Computed values

Calculations on SmPdAs in P-62m with PBE yield a volume of 20.4 Å^3/atom.

With HSE06, we obtain for PdSO4 in C2/c a calculated min. direct gap of 3.23 eV, a density ρ of 3.78 g cm⁻³ and an energy relative to competing phases of -85 meV/atom.